Computed values

r²SCAN gives Cd₂KCsSPo₂ (space group Cm, no. 8) ((001) biaxial strain, ε = +1.2%) a ΔE vs. the undeformed cell of 1.040 meV/atom and an avg. in-plane stress (+ = tension) of 0.375 GPa.